Task: estimate the GW (G0W0 from PBEsol) result for Pb2ZrTiO6 (P4/mmm, No. 123).
Answer: computed smallest direct gap 2.867 eV

Task: estimate the PBE+D3 result for Al3As2Sb (P3m1, No. 156) (ε_biax = -1.5% in the (11-20) plane).
Answer: energy relative to the unstrained cell 4.764 meV/atom and mean in-plane stress, positive in tension -2.022 GPa

Task: estimate the PET-MAD-S 1.6 (machine-learned potential) result for KNaAgI3 (Pmm2, No. 25).
Answer: volume 38.9 Å³/atom

Q: What does DFT-PBEsol give for a sheet of MoS2 (-0.5% biaxial strain in its plane)?
A: The computed band gap is 0.00 eV.

Task: estimate the HSE06@PBE result for LuAlZrO5 (Amm2) (at 6 GPa).
Answer: computed smallest direct gap 5.831 eV

Q: What does DFT-PBEsol give for La2RuAlO6 (R-3, No. 148) (ε_[0001] = -0.5%, uniaxial)?
A: The lattice constant a is 5.542 Å, the lattice constant c is 12.95 Å, the density is 7.258 g/cm³, the mean distance to the nearest neighbour is 2.012 Å, the shortest distance from O to its first shell of neighbours is 1.895 Å and the longest distance from O to its first shell of neighbours is 2.032 Å.

Task: estimate the DFT (LDA) result for FeMoPBi (P3m1, No. 156) (under +1.12% shear between [0001] and [1-100]) (remark: doubtful).
Answer: energy relative to the unstrained cell 0.607 meV/atom and shear stress 1.090 GPa

Task: estimate the WC result for AuCu3-type LuGa3 (ε_[111] = +1.5%, uniaxial).
Answer: density of states within about 0.2 eV of the Fermi level 0.379 states/eV per atom and mean Fermi velocity 7.950 10⁵ m/s

Q: What does GW (G0W0 from PBE) give for AlB3P4 (P-43m)?
A: The computed band gap is 1.60 eV.

Task: estimate the DFT-PBE result for InGaPAs (R3m) (remark: without LO-TO splitting).
Answer: highest zone-center phonon frequency 304 cm-1

Task: estimate the DFT-PBEsol result for Fe7CoMnNi5 (P4mm, No. 99) (remark: doubtful).
Answer: net magnetic moment 1.32 μB/atom

Q: What does HSE06@PBE give for In2Ge2O5 (P-3m1) (on the lattice of Lu2Ge2O5)?
A: The computed band gap is 1.07 eV.

Q: What does DFT-r2SCAN give for K2TaSbO6 (P4/mmm, No. 123) (ε_[110] = +3%, uniaxial)?
A: The mean transverse strain is -0.676 %.

Q: What does DFT-PBE give for LaBiAl2O6 (R32, No. 155) (under +2.25% shear between [1-100] and [0001]) (remark: doubtful: the cells may differ in a second way, such as a distortion that only some of them made, so their differences needn't come from the stated change)?
A: The hole mass (harmonic mean over directions) is 1.492 m_e.

Q: What does DFT-PBE give for Mn3AlSi (Pm-3m, No. 221) (under an applied pressure of 10 GPa)?
A: The spin polarisation near the Fermi level is -24.61 % and the largest spin moment on one atom is 2.418 μB.

Q: What does PET-OMat-S (machine-learned potential) give for RhIrO4 (Cmmm)?
A: The volume is 10.8 Å³/atom.